Calculated properties

Si₃₆O₇₅H₆ model of amorphous SiO₂ with a 1:6 OH-to-Si ratio, reaction Si-OH + H2 → Si-H + H2O of one molecule with one Si-OH bond, at one 1.62 Å bond picked for a low transition state, with the attacked Si bonded to 4 O, and the leaving O to 1 H and 1 Si at an angle of 118° to the bond, in the product / r2SCAN+rVV10 (remark: the glass is a bond-switching model) / partial charge of the attacked silicon from Bader analysis 3.12 e / QTAIM charge of the molecule's attacking H atom -0.66 e
dissociative electron attachment to gas-phase NiCl₂(THF) yielding Cl⁻ and NiCl(THF), thf: tetrahydrofuran / PBE0-D3(BJ)//ωB97X-D3(BJ) (remark: not checked against measurements) / 0 K thermochemical threshold energy -0.12 eV
one Zr adatom on free-standing graphene with a V2(H)4 divacancy, i.e. one H bonded to each of the 4 rim atoms / rev-vdW-DF2 on r2SCAN+rVV10 geometries (remark: the same calculation in r2SCAN+rVV10 missed its lab check; a lower state that displaces an atom of the sheet isn't counted) / binding energy at the most stable site, relative to the free atom (positive = bound) 3.91 eV / energy of the lowest-energy site referenced to the adatom on the pristine sheet -1.76 eV
ligand substitution [La(H₂O)₉]³⁺ + NO₃⁻ → [La(NO₃)(H₂O)₇]²⁺ + 2 H₂O in water, ligand, in any protonation state: nitrate / LC-ωPBE-D3(BJ)/SMD//B3LYP-D4 with no outer waters (remark: the same calculation in ωB97M-V/SMD missed its lab check; the method's mean absolute error on like measurements is 8.8 log units) / log10 of the stability constant at 25 °C 0.9
the reaction AlH2Cl* → AlH2* + Cl* on Al-terminated Al3Ta(110) / RPBE//rev-vdW-DF2 (remark: this method puts whole depositions too far uphill) / reaction energy relative to isolated adsorbed species, without coadsorbate interactions 0.56 eV
bcc Ta(110) / Si-terminated fluorite CoSi2(111) junction, listed from the bottom up, matched at 8:5 surface cells, strained by up to 0.8%, each crystal's close-packed rows turned from the last one's by 25° / RPBE (remark: the same calculation in r2SCAN missed its lab check; an idealized interface) / Wa for CoSi₂ over Ta 3.21 J m⁻²
the gas-phase dissociative electron attachment e⁻ + YI3 → YI2⁻ + I / ωB97M-V//ωB97X-D3(BJ) (remark: not checked against measurements) / 0 K thermochemical threshold energy 1.99 eV
bare W(110) slab, bis(tert-butylimido)bis(dimethylamido)molybdenum adsorbed on a full inhibitor layer of butylphosphonic acid (bound by BuPO3H2 → PC4H10O3* + ½ H2; 5.4 per nm²), 1.48 nm² cell / transition-state theory on r2SCAN+rVV10 (remark: not checked against measurements; the reference layer relaxed to a lower form; with estimated vibrations) / log10(k_des/s⁻¹) for molecular desorption at 150 °C 12.4
the aqueous cleavage of the Si-N bond of SiF-NH at a corner of the cage Si4(NH)6, whose other corners bear H (a cluster model of silicon nitride) by acid hydrolysis with H3O⁺, 3 further explicit waters, etchant at 1 mol/L, associative path / B3LYP-D4/C-PCM (remark: this method missed its lab check; ωB97M-V's Si-N barriers are far below those from measured etch rates) / Gibbs free energy increase at 25 °C between the two points that define the ωB97M-V barrier 8.1 kJ/mol
the gas-phase dissociation SnH3(OiPr) → SnH3 + OiPr / PBE0-D3(BJ)//ωB97X-D3(BJ) (remark: not checked against measurements) / bond dissociation energy D_0 3.15 eV
In-Ga-Zn oxide (amorphous, 3:1:1 metal atomic ratio), O atom (neighbours In at 2.11 Å (which has 5 O), In at 2.14 Å (4 O), In at 2.18 Å (6 O); 3.23 Å from the defect) at an O vacancy (charge +1; the missing O was bonded to 4 In; nearest metals In at 1.9 Å, In at 2.1 Å, In at 2.3 Å, In at 2.8 Å and Zn at 3.8 Å) / r²SCAN (remark: a learned potential made the glass; the structure isn't a minimum in HSE06; this form is never the stable one in HSE06) / l = 0 component of the spin population in the atom's PAW augmentation sphere 0.006 electrons / p-electron spin moment of the atom within its PAW sphere 0.081 electrons
Pt(MeCp)(CH3)3 adsorbed on Pt(111) / r2SCAN+rVV10//rev-vdW-DF2 (remark: the same calculation in rev-vdW-DF2 missed its lab check) / chemisorption or physisorption energy (negative if bound) -1.87 eV / formation energy (reference species: Pt(s), CH₄(g), H₂(g)) 8.93 eV
removal of one neutral iodine atom from gaseous SiH₃I⁻ to leave SiH₃⁻ / ωB97M-V//ωB97X-D3(BJ) (remark: not checked against measurements) / energy change on dissociation at 0 K 1.99 eV
Al₂Pt₃Sr (space group #191) / r2SCAN with spin–orbit coupling (remark: not checked against measurements; the lattice has imaginary phonons at 295 K in one or more functionals) / ρλ along the a axis at constant λ 45.6 ×10⁻¹⁶ Ω m² / ρλ along the c axis at constant λ 8.13 ×10⁻¹⁶ Ω m² / direction-averaged ρ₀λ product (constant mean free path approximation) 18.0 ×10⁻¹⁶ Ω m²
ordered Hf₀.₅Zr₀.₅O₂ (space group #7), substitutional Fe on the Hf site (Fe_Hf), polar orthorhombic phase, Hf and Zr in alternate (001) planes, charge 0, spin 3, about C1 symmetry, nucleus: Zr with 7 O at 2.02 to 2.29 Å, 3.69 Å from the atom with the most spin / PBEsol on HSE06 geometries (remark: a lower, rearranged state exists; not a gapped ground state in this method) / net spin within the atom's Voronoi cell 0.013 electrons
the reaction COOH* → CO2* + H* on N/Ti-terminated TiN(100) / rev-vdW-DF2 (remark: this method missed its lab check) / forward activation barrier from the adsorbed reactant 0.93 eV
β-Si3N4(0001) with 6.0 NH2 and 6.0 NH per nm², C atom (in C7H13N2Zr; bonded to 3 H and N; one of 2 alike) of the adsorbed product of the step N-Zr(C5H5)(NMe2)2* + NH3 → N-Zr(C5H5)(NH2)(NMe2)* + HNMe2 (earlier: ZrCp(NMe2)3 binds at N-H and loses NMe2 as HNMe2), coverage 0.67 per nm² / PBEsol ΔSCF on r2SCAN+rVV10 geometries (remark: not checked against measurements; the product may have lower forms) / ΔEB(C 1s) vs. gas-phase CpZr[N(CH3)2]3 (C bonded to 3 H and N) -1.19 eV
gas-phase DEA channel ZrF₄(py) + e⁻ → ZrF₄⁻ + py, py: pyridine / B2GP-PLYP-D3(BJ)//ωB97X-D3(BJ) (remark: not checked against measurements) / 0 K thermochemical threshold energy 0.58 eV
non-crystalline InGaZnO₄ formed by cooling at 3 kelvin per picosecond, Ga atom (bonded to 4 O; 3.36 Å from the defect) at an O vacancy holding two H (charge +2; as one H on metal and a hydroxyl; the missing O was bonded to 1 In, 1 Ga and 1 Zn; nearest metals In at 2.0 Å, Ga at 2.0 Å, Zn at 2.5 Å, Zn at 2.9 Å and Ga at 2.9 Å) / LAK on r2SCAN geometries (remark: such values missed their lab check; a learned potential made the glass) / ⁷¹Ga quadrupole coupling C_Q (eQV_zz/h) -10.8 MHz
amorphous Ga2O3, O atom (bonded to 3 Ga; 2.61 Å from the defect) at interstitial H (charge +1; as a hydroxyl; nearest metals Ga at 2.4 Å, Ga at 2.4 Å, Ga at 2.7 Å, Ga at 2.7 Å and Ga at 2.7 Å) / HSE06 on r2SCAN geometries (remark: such values missed their lab check; a learned potential made the glass) / C_Q(¹⁷O) 5.70 MHz
absorbed moisture (a single H2O, molecular or as two -OH groups) in amorphous indium-gallium-zinc oxide with a metal atom ratio of 1:4:1, at a site beside a void where it rests at charge 0 as two hydroxyls, with O bonded to Ga at 1.90 Å, Zn at 2.08 Å, In at 2.38 Å, and O bonded to Zn at 1.96 Å, Zn at 2.11 Å, In at 2.28 Å / r²SCAN (remark: a learned potential made the glass; not checked against measurements, and a related check on crystals missed; one site in one model; includes a lasting rearrangement of the glass) / total energy of the two-hydroxyl configuration minus that of the molecular configuration -0.11 eV
isolated slab with 8 metal-atom layers built from bulk ferroelectric Pca21 HfO₂ in the (100) orientation, polar axis c, in-plane lattice relaxed, with areas as cut, bare / r2SCAN+rVV10 (remark: not checked against measurements; the k-mesh can miss a band edge) / VBM depth below the mean vacuum level of the two faces 8.05 eV / Eea averaged over the two sides 3.43 eV / calculated band-gap energy (counting any surface states) 4.6 eV
the gas-phase dissociative electron attachment e⁻ + ZnCl(hmds) → ZnCl + hmds⁻, hmds: bis(trimethylsilyl)amido / ωB97M-V//ωB97X-D3(BJ) (remark: not checked against measurements) / 0 K thermochemical threshold energy 1.33 eV
ruthenium (Ru) (space group #194), N interstitial (Nᵢ), most stable site, N next to 6 Ru, N taken from N2 gas / RPBE on rescaled r2SCAN geometries (remark: the same calculation in r2SCAN missed its lab check on heats of solution) / heat of solution without zero-point correction 2.11 eV / solution energy including r2SCAN zero-point energy 2.13 eV